{"formula": "SiO2(101) (α-cristobalite, 4.9 single silanols/nm²)", "case": "band of the O-H stretch of OH bonded to Si (one mode per cell) at the reacting site before the step O-SiH2I* + H2O → O-SiH2(OH)* + HI (earlier: SiH2I2 binds at O-H and loses I as HI), cell area 1.6 nm²", "xc": "PBEsol", "remark": "not checked against measurements; rough, from few k-points", "IIR per cell (in-plane, x + y) [km/mol]": 1.8}